First-principles data

According to PBEsol, AlNb7B6 (space group P-1, No. 2) (far pair) has an average DOS within approximately ±0.4 eV of the Fermi level of 0.259 states/eV per atom.

At the r2SCAN level, PtY2N2 (space group I4/mmm, No. 139) shows an average DOS within approximately ±0.4 eV of the Fermi level of 0.114 states/eV per atom.